First-principles data

Q: What does rev-vdW-DF2 give for Si in a subsurface interstitial site of stepped Mo(321) (1.8 Si atoms/nm², lowest-energy site 2.15–4.3 Å below the surface) (remark: metastable, as a structure with a displaced host atom lies over 1 eV lower)?
A: The Si vib. freq. (fixed host, min. of 3 modes) is 370 cm^-1, the ν<sub>mid</sub>(Si) (middle of 3 modes, fixed host) is 410 cm^-1 and the frozen-host frequency of the hardest of the three vibrational modes of the silicon atom is 587 cm^-1.